DFT results

According to LDA, Mo substituting for In in rock-salt InAs (space group Fm-3m) (1 in 16) (remark: doubtful) has a density of states within about 0.4 eV of the Fermi level of 0.474 states/eV per atom.
According to vdW-DF3-opt2, Sc8Bi3SbS4 (space group Fmm2) has a density of states within about 0.4 eV of the Fermi level of 0.541 states/eV per atom and an energy of mixing from Sc2SbS and Sc2BiS in the Pmmn structure of 1.915 meV/atom.
At the r2SCAN+SOC level, Sr₂N₂I (space group P-1) shows a density of states within about 0.4 eV of the Fermi level of 0.403 states/eV per atom.
At the HSE06 level, a neutral niobium vacancy defect (4-fold site) in Nb₅S₂ (space group P-1) (28-atom cell) shows a density of states within about 0.4 eV of the Fermi level of 0.532 states/eV per atom.
According to HSE06, palladium on the rhodium site in Y₃IrRhPtZn₃ (space group P3) (1 in 6) has a density of states within about 0.4 eV of the Fermi level of 0.453 states/eV per atom.
According to GGA-PBEsol, Co₆Ga₄SnGe₃ (space group C2) (remark: doubtful: it relaxed to a cell whose proportions differ from the given one's by over 8%) has a density of states within about 0.4 eV of the Fermi level of 0.599 states/eV per atom and an energy of mixing from Co3Ga2Ge2 and Co3Ga2Sn2 in the Immm structure of 11.68 meV/atom.
According to r²SCAN, titanium on the vanadium site (site 1 of 2) in V₃Mo₅ (space group P4/mmm) (1 in 12) has a density of states within about 0.4 eV of the Fermi level of 0.630 states/eV per atom.
At the r²SCAN level, a neutral N vacancy (site 1 of 3) in Zr7C2N5 (space group C2/m) (42-atom cell) shows a density of states within about 0.4 eV of the Fermi level of 0.260 states/eV per atom.
According to vdW-DF3-opt2, a neutral ruthenium vacancy defect in RuCu₂Al₃ (space group P4/mmm) (24-atom cell) (remark: doubtful) has a density of states within about 0.4 eV of the Fermi level of 0.289 states/eV per atom.
According to LDA, tin on the bismuth site (site 1 of 3) in HfZr₃Bi₄ (space group Pmmn) (1 in 16) has a density of states within about 0.4 eV of the Fermi level of 0.609 states/eV per atom.
According to r²SCAN, a neutral niobium-on-platinum antisite defect in Nb₆VPt (space group I4/mmm) (32-atom cell) has a density of states within about 0.4 eV of the Fermi level of 0.976 states/eV per atom.
According to HSE06, a neutral Rh vacancy in LaScRhSi2 (space group I-4m2) (25-atom cell) has a density of states within about 0.4 eV of the Fermi level of 0.320 states/eV per atom.